3C-SiC (F-43m), Na on Si's site, neutral, 3 unpaired electrons, 1e20 defects/cm³; PBEsol (partly with r²SCAN force constants) + T-matrix and Boltzmann transport (remark: the same calculation in r2SCAN missed its lab check; leaves out scattering by the defect's spin or reorientation; may not be converged in the phonon mesh; the change in the bonds probably reaches beyond the atoms calculated; from a small supercell, whose images affect the defect strongly); κ_lat at 300 K with the defects modeled as pure mass disorder: 467 W/(m K); lattice thermal conductivity at 300 K with defect scattering from force-constant changes only: 198 W/(m K)